DFT results

SnCaNa₂Cl₆ [#146] was studied in B3LYP+SOC, where its elastic stiffness constant C33 equals 33.33 GPa, its elastic stiffness constant C44 equals 12.00 GPa, its polycrystalline Poisson's ratio ν (Hill average) equals 0.316, its longitudinal wave speed cL in a polycrystal equals 3.886 km/s, its polycrystalline transverse sound velocity equals 2.014 km/s and its Debye characteristic temperature from elastic data equals 219.7 K. IrW₂Ta₂ [#139] was studied in PBEsol, where its elastic stiffness constant C33 equals 418.9 GPa, its elastic stiffness constant C44 equals 97.57 GPa, its polycrystalline Poisson's ratio ν (Hill average) equals 0.363, its longitudinal wave speed cL in a polycrystal equals 4.599 km/s, its polycrystalline transverse sound velocity equals 2.132 km/s and its Debye characteristic temperature from elastic data equals 282.8 K. Within PBEsol, VNb₃C₂N₂ [#166] is found to have an elastic stiffness constant C33 of 510.4 GPa, an elastic stiffness constant C44 of 226.4 GPa, a polycrystalline Poisson's ratio ν (Hill average) of 0.259, a longitudinal wave speed cL in a polycrystal of 8.601 km/s, a polycrystalline transverse sound velocity of 4.906 km/s and a Debye characteristic temperature from elastic data of 746.9 K. Within PBEsol, CsTlBa2Br6 [R3] is found to have an elastic stiffness constant C33 of 14.50 GPa, an elastic stiffness constant C44 of 4.82 GPa, a polycrystalline Poisson's ratio ν (Hill average) of 0.384, a longitudinal wave speed cL in a polycrystal of 2.201 km/s, a polycrystalline transverse sound velocity of 0.954 km/s and a Debye characteristic temperature from elastic data of 91.26 K. Ni₂CaP₂ [#139] was studied in PBEsol, where its elastic stiffness constant C33 equals 235.4 GPa, its elastic stiffness constant C44 equals 95.79 GPa, its polycrystalline Poisson's ratio ν (Hill average) equals 0.241, its longitudinal wave speed cL in a polycrystal equals 6.757 km/s, its polycrystalline transverse sound velocity equals 3.945 km/s and its Debye characteristic temperature from elastic data equals 542.5 K. Cu₃Rb₂KAs₂ [#166] was studied in PBEsol, where its elastic stiffness constant C33 equals 48.71 GPa, its elastic stiffness constant C44 equals 11.15 GPa, its frequency of the highest optical mode at Γ in the computed cell equals 291.0 cm^-1, its polycrystalline Poisson's ratio ν (Hill average) equals 0.343, its longitudinal wave speed cL in a polycrystal equals 2.872 km/s and its polycrystalline transverse sound velocity equals 1.405 km/s. Within PBEsol, Ba2CuZnGe2 [P-6m2] is found to have an elastic stiffness constant C33 of 77.88 GPa, an elastic stiffness constant C44 of 26.99 GPa, an intraband plasma frequency ωp (isotropic average) of 3.180 eV, an intraband plasma energy for polarisation parallel to the basal plane of 3.870 eV, a direction-averaged resistivity scaling figure of merit (ρ0λ) of 27.64 10⁻¹⁶ Ω m² and a basal-plane ρλ of 19.00 10⁻¹⁶ Ω m². Pb₃Si₅ [#160] was studied in PBEsol, where its elastic stiffness constant C33 equals 107.0 GPa, its elastic stiffness constant C44 equals 27.84 GPa, its polycrystalline Poisson's ratio ν (Hill average) equals 0.266, its longitudinal wave speed cL in a polycrystal equals 4.013 km/s, its polycrystalline transverse sound velocity equals 2.267 km/s and its Debye characteristic temperature from elastic data equals 250.6 K. Sc₃SiO [#127] was studied in PBEsol, where its elastic stiffness constant C33 equals 194.0 GPa, its elastic stiffness constant C44 equals 56.87 GPa, its frequency of the highest optical mode at Γ in the computed cell equals 484.5 cm^-1, its polycrystalline Poisson's ratio ν (Hill average) equals 0.261, its longitudinal wave speed cL in a polycrystal equals 7.470 km/s and its polycrystalline transverse sound velocity equals 4.252 km/s. Within PBEsol, TiTa2WN4 [P3m1] is found to have an elastic stiffness constant C33 of 799.2 GPa, an elastic stiffness constant C44 of 223.9 GPa, a polycrystalline Poisson's ratio ν (Hill average) of 0.220, a longitudinal wave speed cL in a polycrystal of 7.109 km/s, a polycrystalline transverse sound velocity of 4.258 km/s and a Debye characteristic temperature from elastic data of 646.7 K. Within PBEsol, Cu₄Au [#87] is found to have an elastic stiffness constant C33 of 197.9 GPa, an elastic stiffness constant C44 of 73.36 GPa, a polycrystalline Poisson's ratio ν (Hill average) of 0.377, a longitudinal wave speed cL in a polycrystal of 4.388 km/s, a polycrystalline transverse sound velocity of 1.948 km/s and a Debye characteristic temperature from elastic data of 281.7 K. Ge₄SnC₃ [#156] was studied in GFN1-xTB (tight binding), where its elastic stiffness constant C33 equals 244.5 GPa, its elastic stiffness constant C44 equals 32.71 GPa, its polycrystalline Poisson's ratio ν (Hill average) equals 0.318, its longitudinal wave speed cL in a polycrystal equals 5.383 km/s, its polycrystalline transverse sound velocity equals 2.779 km/s and its Debye characteristic temperature from elastic data equals 367.7 K. La₃GeTe₂ [#164] was studied in PBEsol, where its elastic stiffness constant C33 equals 78.67 GPa, its elastic stiffness constant C44 equals 49.71 GPa, its intraband plasma frequency ωp (isotropic average) equals 3.243 eV, its intraband plasma energy for polarisation parallel to the basal plane equals 3.271 eV, its c-axis Drude plasma frequency equals 3.187 eV and its direction-averaged resistivity scaling figure of merit (ρ0λ) equals 27.34 10⁻¹⁶ Ω m². Within PBEsol, YCaLiF₆ [#143] is found to have an elastic stiffness constant C33 of 164.7 GPa, an elastic stiffness constant C44 of 56.50 GPa, a polycrystalline Poisson's ratio ν (Hill average) of 0.286, a longitudinal wave speed cL in a polycrystal of 5.860 km/s, a polycrystalline transverse sound velocity of 3.209 km/s and a Debye characteristic temperature from elastic data of 474.7 K. La₅C [#166] was studied in r2SCAN, where its elastic stiffness constant C33 equals 54.44 GPa, its elastic stiffness constant C44 equals 3.07 GPa, its polycrystalline Poisson's ratio ν (Hill average) equals 0.344, its longitudinal wave speed cL in a polycrystal equals 2.679 km/s, its polycrystalline transverse sound velocity equals 1.305 km/s and its Debye characteristic temperature from elastic data equals 136.2 K. Within PBEsol, Cu₃Ni₂Zn [#191] is found to have an elastic stiffness constant C33 of 304.0 GPa, an elastic stiffness constant C44 of 54.10 GPa, a polycrystalline Poisson's ratio ν (Hill average) of 0.313, a longitudinal wave speed cL in a polycrystal of 5.368 km/s, a polycrystalline transverse sound velocity of 2.799 km/s and a Debye characteristic temperature from elastic data of 402.6 K.